Crystal, Symmetry, Theory, Remark, ΔEf [eV/atom]
CoPtSi4, P4/mmm, LDA, doubtful: it includes the strain energy of another functional's geometry, -0.6